- InTe2Se (P2_1/m, #11), mobile electrons: r²SCAN with spin–orbit coupling (remark: The undoped crystal's own electrons and holes change the coefficient by 10 μV/K or more up to 10²¹ per cm³ at 300 K, up to 10²¹ at 600 K and up to 10²¹ at 900 K, and the second set's often at heavier doping and lower temperature too. Those values, of which some even have their sign reversed, hang on the overlap, and on giving electrons and holes the same relaxation time. r2SCAN can close a real gap) thermoelectric power at 600 K and a carrier density of 1e+18 cm⁻³ 0 uV/K, thermoelectric power at 600 K and a carrier density of 1e+19 cm⁻³ 0 uV/K, thermoelectric power at 600 K and a carrier density of 1e+20 cm⁻³ 0 uV/K, thermoelectric power at 600 K and a carrier density of 1e+21 cm⁻³ 2 uV/K
- RbLiBr2 (Cmcm), holes: HSE06 with spin–orbit coupling thermoelectric power at 600 K and a carrier density of 1e+18 cm⁻³ 729 uV/K, thermoelectric power at 600 K and a carrier density of 1e+19 cm⁻³ 531 uV/K, thermoelectric power at 600 K and a carrier density of 1e+20 cm⁻³ 333 uV/K, thermoelectric power at 600 K and a carrier density of 1e+21 cm⁻³ 138 uV/K